Simulation summary

formula  symmetry  case  functional  remark  surface formation energy [J m-2]  measured
rhombohedral O3V2  -  (0001)-oriented surface, d_slab = 4.7 Å  PBEsol+U  doubtful: it includes the strain energy of another functional's geometry  1.91  -
AgAlCu  Imm2  (010)-oriented surface, d_slab = 6.3 Å  GGA-PBEsol  -  1.50  -
dhcp Al  -  (0001)-oriented surface, d_slab = 16.5 Å  LDA  doubtful: it includes the strain energy of another functional's geometry  0.98  Al (fcc, Fm-3m): mean surface energy = 1.14 J/m²
S3TaTl  Pnma  (010)-oriented surface, d_slab = 6.9 Å  PET-OMat-S (machine-learned potential)  -  0.11  -
CuNi3Sn2  P-6m2  (11-20)-oriented surface, d_slab = 4.3 Å  SevenNet-0 (machine-learned potential)  -  0.64  -
GePt2Si  Pmn21  (100)-oriented surface, d_slab = 7.2 Å  WC  doubtful: it includes the strain energy of another functional's geometry  1.60  -
GeSiTaTi  Cm  (010)-oriented surface, d_slab = 3.6 Å  PET-OMat-S (machine-learned potential)  -  1.64  -
InAlPBi  R3m  (11-20) surface, 4.3 Å film  SevenNet-0 (machine-learned potential)  -  0.33  -
β-N4Sn3  -  (0001)-oriented surface, d_slab = 3.4 Å  rev-vdW-DF2  doubtful: it includes the strain energy of another functional's geometry  1.07  -
HfN2Zr  P-6m2  (11-20)-oriented surface, d_slab = 9.4 Å  LDA  -  3.06  -
Al4As3Sb  R3m  (11-20)-oriented surface, d_slab = 4.1 Å  GGA-PBE  -  0.50  -
B1 InN  -  (001)-oriented surface, d_slab = 7.0 Å  GGA-PBEsol  -  0.93  -
GaN3Sc2  Immm  (010)-oriented surface, d_slab = 4.5 Å  GGA-PBE  -  0.83  -
Mg3O4Zn  P4/mmm  (110)-oriented surface, d_slab = 8.5 Å  PET-OMAD-S+D3(BJ) (machine-learned potential)  -  1.38  -
TiSiO4  Pmn21  (100) surface, 8.5 Å film  GGA-PBE  -  1.26  -
rock-salt NTi  Fm-3m  (001)-oriented surface, d_slab = 10.4 Å  r²SCAN  doubtful: it includes the strain energy of another functional's geometry  1.37  -